DFT-PBEsol run on BaPt2Au [R-3m], (10-17) facet finished: surface energy = 0.96 J/m²
DFT-r2SCAN run on LiAlSi5 [Cmc21], (110) facet finished: surface energy = 0.94 J/m²
DFT-r2SCAN run on TaNbN2 [P63/mmc], (20-21) facet finished: surface energy = 2.82 J/m²
DFT-r2SCAN run on Be2PCl [I-42d], (100) facet finished: surface energy = 0.58 J/m²
r2SCAN+rVV10 run on BeSe [P63mc], (21-30) facet finished: surface energy = 0.74 J/m²
DFT-r2SCAN run on BiNbO4 [C2/c], (011) facet finished: surface energy = 0.58 J/m²
DFT-r2SCAN run on Ba4Mo6O19 [I23], (110) facet finished: surface energy = 0.66 J/m²
DFT-r2SCAN run on K2Sn2Se3 [I213], (110) facet (remark: may be polar) finished: surface energy = 0.32 J/m²
r2SCAN+rVV10 run on LaZnSbO [P4/nmm], (102) facet finished: surface energy = 0.71 J/m²
DFT-r2SCAN run on 6H-SiC [P63mc], (20-23) surface (remark: may be polar) finished: surface energy = 3.57 J/m² [experiment: SiC (hexagonal, P63mc): mean surface energy = 3 J/m²]
DFT-r2SCAN run on ramsdellite TiO2 [Pnma], (210) facet finished: surface energy = 0.72 J/m² [experiment: TiO2 (rutile, P42/mnm): mean surface energy = 2.2 J/m² (surface enthalpy)]
r2SCAN+rVV10 run on La3RuN5 [I4/mcm], (101) facet finished: surface energy = 1.16 J/m²
DFT-r2SCAN run on Ni4SiTe2 [R-3m], (0001) facet, no spin finished: surface energy = 0.10 J/m²
DFT-r2SCAN run on CoGa4 [R-3m], (11-23) surface, no spin finished: surface energy = 0.98 J/m²
DFT-r2SCAN run on Sr2OCl2 [Ibam], (211) facet finished: surface energy = 0.44 J/m²
DFT-r2SCAN run on In2TiSe5 [C2/m], (201) facet (remark: perhaps lowered by a distortion) finished: surface energy = 0.15 J/m²